Task: estimate the HSE06 result for orthorhombic CrAs₂ (Pnnm) (up-up-down-down magnetic structure).
Answer: largest on-site spin moment 2.190 μB